Simulation summary

With BEEF-vdW, we obtain for Te_Cl (site 2 of 2) in Cl5Fr2OTa (I4mm, #107) (1 in every 20 substituted) a net spin moment of the cell of 1.002 μB and a largest spin moment on one atom of 0.445 μB.
Calculations on Bi_Hf (site 2 of 2) in HfO4Sn (Pmmm, #47) (1 in every 4 substituted) with TM (remark: doubtful) yield a net spin moment of the cell of 0.449 μB and a largest spin moment on one atom of 0.097 μB.
Calculations on Pd_Ni in InNi3 (P63/mmc, #194) (1 in every 18 substituted) with r2SCAN (remark: doubtful) yield a net spin moment of the cell of 4.564 μB.
Calculations on Co_Ge[0] in Co8Ge3Si5 (R3, #146) (cell size N_atoms = 64) with r²SCAN+rVV10 (remark: doubtful: the moment doesn't fit the electron count, so bands are partly filled on this k-mesh) yield a net spin moment of the cell of 5.51 μB and a largest spin moment on one atom of 1.955 μB.
Calculations on Cu_i[0] in B2F8V (C2/m, #12) (cell size N_atoms = 33) with r²SCAN+D3(BJ) yield a net spin moment of the cell of 10 μB and a largest spin moment on one atom of 2.630 μB.
Calculations on Ag_Zn (site 4 of 6) in MgS2Se2Zn3 (P3m1, #156) (1 in every 18 substituted) with PBEsol (remark: doubtful) yield a net spin moment of the cell of 0.461 μB and a largest spin moment on one atom of 0.064 μB.
Calculations on H_O in scheelite-type CaMoO4 (1 in every 16 substituted) with r²SCAN+rVV10 yield a net spin moment of the cell of 1 μB and a largest spin moment on one atom of 0.458 μB.
With mTASK, we obtain for Vac_Sb[0] in Cs2Sb2Sn (C2/c, #15) (cell size N_atoms = 30) a net spin moment of the cell of 1 μB and a largest spin moment on one atom of 0.174 μB.
Calculations on Mo_In in β-InSe (1 in every 16 substituted) with r²SCAN+rVV10 yield a net spin moment of the cell of 3 μB and a largest spin moment on one atom of 2.076 μB.
Calculations on Ga_Co in CoO6Pb2W (C2/m, #12) (1 in every 4 substituted) with SOGGA (remark: not the ground state) yield a net spin moment of the cell of 8.001 μB and a largest spin moment on one atom of 2.459 μB.
With r2SCAN, we obtain for Ba_Cs (8-fold site) in Cs3H5Mn (I4/mcm, #140) (1 in every 12 substituted) a net spin moment of the cell of 19 μB and a largest spin moment on one atom of 3.673 μB.
With LDA, we obtain for Vac_Hf[0] in HfS6Sn2 (P-3m1, #164) (cell size N_atoms = 36) (remark: doubtful: the moment doesn't fit the electron count, so bands are partly filled on this k-mesh) a net spin moment of the cell of 0.654 μB and a largest spin moment on one atom of 0.106 μB.
Calculations on Ge_B in BC4LiN4 (P-43m, #215) (1 in every 4 substituted) with HSE06 yield a net spin moment of the cell of 1 μB and a largest spin moment on one atom of 0.117 μB.
Calculations on Vac_Al[0] (site 3 of 5) in Al5P4Sb (Cm, #8) (cell size N_atoms = 50) with r2SCAN yield a net spin moment of the cell of 1 μB and a largest spin moment on one atom of 0.145 μB.
Calculations on a neutral O interstitial in Pt3Ni5 (Cmmm) (32-atom cell) with optPBE-vdW (remark: doubtful) yield a net spin moment of the cell of 16.25 μB.
Calculations on Vac_Rb[0] in Cl2F2RbSc (P4/mmm, #123) (cell size N_atoms = 24) with r2SCAN yield a net spin moment of the cell of 1 μB and a largest spin moment on one atom of 0.110 μB.
Calculations on Vac_Rb[0] (12-fold site) in Br7Mn2Rb3 (I4/mmm, #139) (cell size N_atoms = 24) with mTASK (remark: not the ground state) yield a net spin moment of the cell of 19 μB and a largest spin moment on one atom of 4.592 μB.
Calculations on Cu_Rh in GaRhTiV (F-43m, #216) (1 in every 8 substituted) with r2SCAN yield a net spin moment of the cell of 26 μB and a largest spin moment on one atom of 2.486 μB.
With PBEsol, we obtain for Mg_Ag in Ag2CuFrSe2 (C2/m, #12) (1 in every 8 substituted) (remark: doubtful) a net spin moment of the cell of 0.303 μB and a largest spin moment on one atom of 0.026 μB.
With MS-B86bl, we obtain for a neutral Zn-on-In antisite (site 2 of 2) in InZnBr3 (P1) (30-atom cell) a net spin moment of the cell of 1 μB and a largest spin moment on one atom of 0.362 μB.
With PBEsol, we obtain for Sn_Sb (site 1 of 3) in Al2As2In3Sb3 (R3m, #160) (16.7% Sn doping) (remark: doubtful) a net spin moment of the cell of 0.273 μB and a largest spin moment on one atom of 0.084 μB.
Calculations on Bi_Mg in MgO3V (Cmcm, #63) (1 in every 6 substituted) with EV93 yield a net spin moment of the cell of 7.004 μB and a largest spin moment on one atom of 1.051 μB.
With PBEsol, we obtain for Vac_Ag[0] (site 1 of 2) in AgH2O5S (P-1, #2) (cell size N_atoms = 36) a net spin moment of the cell of 1 μB and a largest spin moment on one atom of 0.359 μB.
Calculations on N_i[0] in GaIn6N8Sc (C2/m, #12) (cell size N_atoms = 32) with r2SCAN yield a net spin moment of the cell of 1 μB and a largest spin moment on one atom of 0.220 μB.
With PBEsol, we obtain for Na_Ba in Ba3O9W2 (R-3c, #167) (1 in every 6 substituted) a net spin moment of the cell of 1 μB and a largest spin moment on one atom of 0.199 μB.
With r2SCAN, we obtain for Zn substituting for Li (site 2 of 2) in CsLi2YBr6 (P1) (1 in 6) a net spin moment of the cell of 1 μB and a largest spin moment on one atom of 0.381 μB.
With LDA+U, we obtain for Ba_Sr in B2Cu2O6Sr (I4/mcm, #140) (1 in every 4 substituted) (remark: not the ground state) a net spin moment of the cell of 7.999 μB and a largest spin moment on one atom of 0.656 μB.
Calculations on Vac_O[0] (next to 1 Co) in CoLaMnO7Sr2 (I4mm, #107) (cell size N_atoms = 48) with HSEsol (remark: doubtful: the run may have ended in a false, metastable or unconverged electronic or spin state) yield a net spin moment of the cell of 18 μB and a largest spin moment on one atom of 2.979 μB.
Calculations on N_O (site 6 of 6) in B5H3O11Sr2 (C2, #5) (1 in every 22 substituted) with r2SCAN yield a net spin moment of the cell of 1 μB and a largest spin moment on one atom of 0.469 μB.
Calculations on Mn_Fe in AgF4Fe (Cmcm, #63) (1 in every 6 substituted) with r2SCAN (remark: not the ground state) yield a net spin moment of the cell of 29 μB and a largest spin moment on one atom of 4.149 μB.
Calculations on Fe_Mn in CoMnO4 (Imma, #74) (1 in every 4 substituted) with HSE06 yield a net spin moment of the cell of 15 μB and a largest spin moment on one atom of 3.000 μB.
With MS0, we obtain for Br_O in BiO3Y (R3c, #161) (8.33% Br doping) a net spin moment of the cell of 0.997 μB and a largest spin moment on one atom of 0.391 μB.